First-principles data

At the r2SCAN meta-GGA level, monoclinic (P21/c) Hf0.5Zr0.5O2 with Ga on 6.25% of the cation sites and compensating vacancies on 1.56% of the O sites (clamped to the polar phase's (001) plane at 0% biaxial strain, in its own lowest orientation, one quasi-random Hf15Zr15Ga2O63 cell) (remark: not checked against measurements) shows a shortest edge of the pseudocubic cell of 5.038 Å, a middle edge of the pseudocubic cell of 5.264 Å and a longest edge of the pseudocubic cell of 5.290 Å.
According to scalar-relativistic ωB97M-V, a single gas-phase pair of neutral S and Ca atoms (lowest state found, referenced to the free atoms) (remark: not checked against measurements) has an interaction energy (0.45 Å apart) of 996.8 eV, an interaction energy (0.5 Å apart) of 749.9 eV, an interaction energy (0.6 Å apart) of 457.7 eV, an interaction energy (0.7 Å apart) of 300.9 eV, an interaction energy (0.8 Å apart) of 199.5 eV and an interaction energy (0.9 Å apart) of 128.1 eV.
According to ωB97M-V//ωB97X-D3(BJ), gaseous SiPhF2 (name: difluoro(phenyl)silicon) has a Si 3p share of the extra electron's orbital in the relaxed anion of 42 %, a Si 3s share of the extra electron's orbital in the relaxed anion of 28 %, a F 2p share of the extra electron's orbital in the relaxed anion of 10 %, a C 2p share of the extra electron's orbital in the relaxed anion of 10 %, a share of the extra electron's orbital in the relaxed anion that lies outside the free atoms' occupied shells of 5 % and a root-mean-square radius of the extra electron's orbital in the relaxed anion of 1.8 Å.
At the HSE06 ΔSCF on r2SCAN+rVV10 geometries level, a C atom (in C4H10Al; bonded to 2 H, C and Al; one of 2 alike) of reacted AlEt3 (split into C4H10Al (on O) and C2H5 (on Si)) on amorphous SiO2 with 4.1 Si-CH3 per nm² (coverage 0.69 per nm²) (remark: not checked against measurements; one small patch, and a learned potential made the glass; other products may be lower) shows a core-level C 1s binding-energy shift (relative to C bonded to 2 H, C and Al in gaseous AlEt3) of -0.23 eV.
At the PBEsol on r2SCAN geometries level, an N vacancy (4.4 Å into the electrode from the electrode's outer plane; nearest its centre are Ta at 1.9 Å, Ta at 1.9 Å and Ta at 1.9 Å) in a stack of amorphous HfO2 between TaN(001) electrodes with 4.8 more O per nm² (remark: atoms' shifts narrowly missed their lab check; one small model of the interface; the stack has a lower, rebuilt form) shows an initial-state N 1s binding-energy shift caused by the defect (one atom 3.0 Å from the defect's centre, the higher in value of 2 sorts there) of 0.05 eV, an initial-state N 1s binding-energy shift caused by the defect (mean over 2 atoms 3.1 Å from the defect's centre, the lower in value of 2 sorts there) of -0.12 eV, an initial-state N 1s binding-energy shift caused by the defect (mean over 3 atoms 3.1 Å from the defect's centre, the higher in value of 2 sorts there) of -0.01 eV, an initial-state N 1s binding-energy shift caused by the defect (one atom 3.2 Å from the defect's centre) of -0.12 eV, an initial-state N 1s binding-energy shift caused by the defect (one atom 3.3 Å from the defect's centre) of -0.12 eV and an initial-state N 1s binding-energy shift caused by the defect (one atom 3.4 Å from the defect's centre) of -0.15 eV.
At the HSE06 on r2SCAN+rVV10 geometries level, a free-standing (001) film of 6 cation layers cut from anatase (I41/amd) TiO2 (in-plane lattice relaxed, with areas as cut, bare) (remark: not checked against measurements; the k-mesh can miss a band edge) shows an ionisation energy (mean of both faces) of 8.32 eV, an electron affinity (mean of both faces) of 4.22 eV and a calculated band gap (counting any surface states) of 4.10 eV.
At the HSE06 hybrid DFT level, L12 TiPd₃ (relaxed using the r2SCAN functional) shows a mean Fermi velocity of 5.16 ×10⁵ m/s.
At the transition-state theory on optB88-vdW//r2SCAN+rVV10 level, BCl3 adsorbed on Si₀.₅Ge₀.₅(100)-2×1 surface with one chlorine atom bonded to each end of every dimer (surface cell area 1.22 nm², p = 10 Pa) (remark: not checked against measurements; one random arrangement of the alloy) shows a log10 of the equilibrium fractional coverage by the intact molecule, ignoring reactions (250 °C) of -8.7.
At the HSE06 hybrid DFT level, Mg on the B site (Mg_{B}) in zinc-blende BP (space group F4̄3m, No. 216) (remark: a charge may not be stable; not checked against measurements) shows a transition level above valence band (+1/0) of 0.11 eV and a transition level below conduction band (+1/0) of 1.85 eV.
At the r2SCAN+rVV10 level, (dimethylamino)dimethyl(3,3,3-trifluoropropyl)silane adsorbed on a-Si₃N₄ with 4.3 NH₂/nm² and 4.3 NH/nm² (simulation cell cross-section 1.16 nm²) (remark: one patch of a glass that a learned potential made; the slab has a lower form) shows a change in the cell's dipole moment on adsorption (positive if its positive end points outward) of 0.10 e Å, a zero-point correction to the adsorption energy of 0.04 eV and a harmonic entropy of adsorption (250 °C, 1 bar) of -206 J/(mol K).
At the r2SCAN meta-GGA level, Clᵢ migration in TiAl₃ intermetallic (space group I4/mmm, No. 139) (highest-lying saddle configuration for diffusion in 3D, chlorine neighboured by 3 Al and 2 Ti, host aluminum dislodged from lattice sites) shows a vibrational energy ħω of Cl in the fixed host (lower of two modes across the path) of 30 meV and a vibrational energy ħω of Cl in the fixed host (higher of two modes across the path) of 55 meV.
At the r2SCAN meta-GGA level, Na2HgPb (space group Cmcm) (r2SCAN structure, axes c < b < a) shows a mean Fermi velocity of 5.26 ×10⁵ m/s.